DFT results

[r2SCAN meta-GGA] Y₃Si₆N₁₁ (No. 100), at 3 GPa: volume change = -1.898 %
[SevenNet-0 (machine-learned potential)] YGaAl2O6 (R3): lowest zone-center optical phonon frequency (negative if imaginary) = 157.5 1/cm
[SCAN] WHfTe₄, 2D sheet, isotropic in-plane strain of +1.5%: work function = 5.29 eV
[DFT (PBE)] Mo2Ta2CN3 (P3m1): length of lattice vector a = 2.928 Å, c lattice constant = 11.52 Å, mass per unit volume = 11.81 g/cm3, avg. NN distance r_NN = 2.202 Å
[DFT (PBEsol)] SiSn (No. 160), (0001) biaxial strain, ε = -0.5%: length of lattice vector a = 4.192 Å, c lattice constant = 42.00 Å, mass per unit volume = 4.576 g/cm3, avg. NN distance r_NN = 2.519 Å, shortest bond length from Sn to its first coordination sphere = 2.578 Å, maximum first-shell bond length around tin = 2.804 Å
[DFT (PBEsol)] InGaAsP (Pmm2): cell volume per atom = 24.0 Å^3/atom
[revTPSS] NiAs-type molybdenum mononitride (No. 194), (0001) biaxial strain, ε = +2%: density of states within about 0.2 eV of the Fermi energy = 0.472 states/eV per atom, mean Fermi velocity ⟨v_F⟩ = 6.889 10⁵ m/s
[r2SCAN meta-GGA] L12 Pt3Ge (Pm-3m): bulk modulus B_0 = 230 GPa
[DFT (PBEsol)] ZrTiWN₃ (No. 156): theoretical band gap = 0.00 eV
[PET-OMAD-S (machine-learned potential)] HfZr₂MoSi₄ (No. 47): lowest zone-center optical phonon frequency (negative if imaginary) = -116.3 1/cm
[DFT (PBEsol)] AlB2 (P6/mmm): cell volume per atom = 8.5 Å^3/atom
[DFT-LDA] InBNAs (No. 156): cell volume per atom = 15.7 Å^3/atom
[PBE+D3(BJ)] zirconium ditelluride (No. 164), constrained to the TiTe₂ lattice: density of states within about 0.2 eV of the Fermi energy = 0.410 states/eV per atom, mean Fermi velocity ⟨v_F⟩ = 5.770 10⁵ m/s, ħω_p (directional average) = 4.075 eV, free-carrier plasma energy in the ab plane = 4.643 eV, Drude plasma energy ħω_p along the c axis = 2.587 eV, ρ_0λ averaged over transport directions = 19.63 10⁻¹⁶ Ω m²
[r2SCAN meta-GGA] eta2-AlCu, ε_[001] = +1.5%, uniaxial: maximum first-shell bond length around aluminum = 3.090 Å, ⟨ε_⊥⟩ = -0.337 %
[DFT (PBEsol)] TiIn (P-6m2) (remark: doubtful: it includes the strain energy of another functional's geometry): heat of formation = -0.05 eV atom⁻¹
[DFT (PBE)] GaSBr, 2D sheet: electron affinity (EA) = 4.75 eV